Formula & System & Theory & Result \\
\hline
reactant complex of the gas-phase reaction MoH2Cp2 + SiCl(OSiH3)3 → MoHCp2Cl + SiH(OSiH3)3 & singlet; second reactant: a molecular model of a chloride; surface modeled: silica & ωB97X-D3(BJ) & Mo-H distance (bond that the reaction breaks) 1.67 Å; Mo-H Mayer bond order (bond that the reaction breaks) 0.81; Si-Cl distance (bond that the reaction breaks) 2.06 Å; Si-Cl Mayer bond order (bond that the reaction breaks) 1.09; Mo-Cl distance (bond that the reaction forms) 4.72 Å; Mo-Cl Mayer bond order (bond that the reaction forms) 0.00 \\
the reactant complex of the gas-phase reaction MoH2Cp2 + Si(NH2)(OSiH3)3 → MoH(NH2)Cp2 + SiH(OSiH3)3 & singlet; second reactant: a molecular model of an amino group on oxide; surface modeled: silicon oxynitride & ωB97X-D3(BJ) & Mo-H distance (bond that the reaction breaks) 1.67 Å; Mo-H Mayer bond order (bond that the reaction breaks) 0.80; Si-N distance (bond that the reaction breaks) 1.69 Å; Si-N Mayer bond order (bond that the reaction breaks) 1.35; Mo-N distance (bond that the reaction forms) 3.98 Å; Mo-N Mayer bond order (bond that the reaction forms) 0.00 \\